Computed values

compound, symmetry, system, theory, remark, result
bond scission of adsorbed SiHF2 that gives SiHF* and F* on platinum (111), -, -, harmonic transition-state theory on optB88-vdW//rev-vdW-DF2, the same calculation in rev-vdW-DF2 missed its lab check on barriers, "base-10 logarithm of the forward reaction rate constant in s⁻¹ at 200 °C -5.6; base-10 logarithm of the forward reaction rate constant in s⁻¹ at 300 °C -2.4; base-10 logarithm of the forward reaction rate constant in s⁻¹ at 400 °C -0.2; log10 k_b (s⁻¹ per site, unit coverages) at 300 °C 10.9"
wurtzite AlN, P63mc, "B on Al's site next to Be on Al's site, charge 0, spin 1/2, about C1 symmetry, nucleus: N with 1 B at 1.67 Å and 3 Al at 1.93 to 1.94 Å, 2.5 Å from the atom with the most spin", r²SCAN on HSE06 geometries, -, C_Q(¹⁴N) 1.62 MHz; atomic spin population (Voronoi partitioning) 0.094 electrons
rutile GeO2 (P42/mnm) doped with Ti on 6.25% of the Ge sites (2.2×10²¹ cm⁻³), -, "periodic neutral impurities, r2SCAN lattice of the undoped host, spin-orbit coupling neglected", TASK on r²SCAN geometries, the same calculation in HSE06 missed its lab check; other states lie between the host-like edges, theoretical doping-induced band gap change between the host-like band edges 0.279 eV
amorphous In-Ga-Zn oxide (In:Ga:Zn = 1:4:1), -, "In atom (bonded to 5 O; 3.00 Å from the defect) at interstitial H (charge -1; as H on metal; nearest metals In at 1.8 Å, In at 3.0 Å, Ga at 3.1 Å, Ga at 3.2 Å and Ga at 3.2 Å)", r2SCAN meta-GGA, "not checked against measurements; a learned potential made the glass; usually not the lowest form at this charge; includes a lasting rearrangement of the glass; without the cell's charged background, about 0.2 eV higher per unit of positive charge; with the core hole its sign may differ", "initial-state In 1s core-level shift (CLS) from the mean In binding energy in the defect-free film 0.52 eV; ΔE_B(In 1s, initial state) with respect to the same site in the defect-free cell 0.34 eV"